DFT results

1. gaseous ReO(NMe2), name: (dimethylamido)oxorhenium: ωB97M-V//ωB97X-D3(BJ) cation relaxation energy (E_relaxed − E_neutral geometry) -0.06 eV, energy change of the anion on relaxation from the neutral geometry -0.21 eV